compound & case & functional & remark & shift in adsorption energy vs. the clean surface (positive if weaker) [eV] \\
\hline
atomic H adsorbed on Al-terminated θ-CuAl2(001) precovered with 2.2 Me-amd per nm² & 1.83 nm² cell, Me-amd: N,N'-dimethylacetamidinate & r²SCAN+rVV10//rev-vdW-DF2 & the same calculation in rev-vdW-DF2 missed its lab check on clean surfaces; the layer has a lower arrangement that the search missed; the clean surface's cell may differ in width & -0.19 \\